Calculations on AuGaOS [P21/c] with LDA+U yield a calculated lowest direct bandgap of 1.879 eV.
Calculations on Sn4TeS7 [P3m1] (+1.5% biaxial strain in the (0001) plane) with HSE06+D3(BJ) yield a calculated lowest direct bandgap of 1.635 eV and a hole effective mass (harmonic mean over directions) of 0.540 mₑ.
With GW (G0W0 from PBEsol), we obtain for LiScZr2O6 [R3] a calculated lowest direct bandgap of 6.364 eV.
Calculations on PbSnS2 [Amm2] (+2% biaxial strain in the (001) plane) with optB88-vdW (remark: doubtful: the k-points may have missed a band edge, or a crossing of bands) yield a calculated lowest direct bandgap of 1.187 eV.
With HSE06, we obtain for K2SrCd2Te4 [C2/m] a calculated lowest direct bandgap of 2.116 eV.
Calculations on Fr3HBr2 [P-3m1] (on the lattice of Fr3HCl2) with HSEsol yield a calculated lowest direct bandgap of 3.931 eV, a modulus of rigidity (Hill average) of 6.28 GPa, a modulus of elasticity (Hill average) of 16.61 GPa, a C11 of 22.09 GPa, a C12 of 9.25 GPa and a C13 of 14.66 GPa.
Calculations on Cs2CdClI3 [Immm] with mBJ yield a calculated lowest direct bandgap of 3.167 eV.
With PBEsol, we obtain for Sc2In2GaN5 [R3m] (at 20 GPa) a calculated lowest direct bandgap of 2.345 eV.